DFT results

| Crystal | Space group | Theory | Remark | Energy of mixing from Ag2InBS4 and Au2InBS4 in the I-4 structure [meV/atom] |
|---|---|---|---|---|
| InAuAgBS<sub>4</sub> | I-4, no. 82 | GAM | doubtful: the cell and its end members may not have kept one structure | -2.766 |